{"compound": "clean NiSi(010) surface (indexed in Pnma with b as the shortest axis)", "system": "surface Si atom (bonded to H, 4 Ni and Si; 0.1 Å above the adsorbate-free surface's top heavy atom) beside reacted HI (split into I (on Si) and H (on Si)), at a coverage of 0.89/nm²", "method": "RPBE ΔSCF on r²SCAN+rVV10 geometries", "remark": "its lab check passed, but had no case like this; the thin slab distorts; the surface is metastable, as it has a lower form; other products may be lower", "silicon 2p3/2 electron binding energy below the Fermi level after calibration against a single experimental peak [eV]": 99.23, "silicon 2p3/2 core-electron binding energy shift (ΔCEBE) from the same level in the substrate [eV]": -0.45}
{"compound": "am-SiO2 with a surface concentration of 4.1 Si-CH3 moieties per nm²", "system": "surface Si atom (bonded to 2 O and C, and to Cl of the adsorbate; 1.9 Å below the adsorbate-free surface's top heavy atom) beside reacted ZrCl4 (split into Cl3Zr (on O) and Cl (on Si)), at a coverage of 0.69/nm²", "method": "r²SCAN ΔSCF on r²SCAN+rVV10 geometries", "remark": "its lab check passed, but had no case like this; one small patch, and a learned potential made the glass; other products may be lower", "binding energy Eb of the silicon 2p3/2 level with respect to the vacuum level of the surface without adsorbates (calibrated to one measured line) [eV]": 107.59, "silicon 2p3/2 core-electron binding energy shift (ΔCEBE) from the same level in the substrate [eV]": -0.50, "initial-state term of ΔEB(Si 2p3/2) relative to the substrate line [eV]": -0.22, "relaxation contribution to the Si 2p3/2 chemical shift with respect to the substrate peak [eV]": -0.28}
{"compound": "Si(100)-(2×1), with one F on each dimer atom", "system": "surface Si atom (bonded to 3 Si, and to C of the adsorbate; 1.5 Å below the adsorbate-free surface's top heavy atom) beside reacted AlMe3 (split into C2H6AlF (with F from the slab, on F) and CH3 (on Si)), coverage 0.85 per nm²", "method": "r²SCAN ΔSCF on r²SCAN+rVV10 geometries", "remark": "its lab check passed, but had no case like this; other products may be lower", "binding energy Eb of the silicon 2p3/2 level with respect to the vacuum level of the surface without adsorbates (calibrated to one measured line) [eV]": 105.69, "silicon 2p3/2 core-electron binding energy shift (ΔCEBE) from the same level in the substrate [eV]": 0.14, "initial-state term of ΔEB(Si 2p3/2) relative to the substrate line [eV]": -0.14, "relaxation contribution to the Si 2p3/2 chemical shift with respect to the substrate peak [eV]": 0.28}
{"compound": "Si-terminated bare CoSi2(111) surface (outermost trilayer Si-Co-Si)", "system": "surface Si atom (bonded to 3 Co and 2 Si, and to N of the adsorbate; 0.1 Å above the adsorbate-free surface's top heavy atom; one of 3 alike) beside intact adsorbed Hf(NEtMe)4, at a coverage of 0.91/nm²", "method": "r²SCAN ΔSCF on r²SCAN+rVV10 geometries", "remark": "its lab check passed, but had no case like this", "silicon 2p3/2 electron binding energy below the Fermi level after calibration against a single experimental peak [eV]": 99.38, "silicon 2p3/2 core-electron binding energy shift (ΔCEBE) from the same level in the substrate [eV]": -0.01, "initial-state term of ΔEB(Si 2p3/2) relative to the substrate line [eV]": -0.05, "relaxation contribution to the Si 2p3/2 chemical shift with respect to the substrate peak [eV]": 0.04}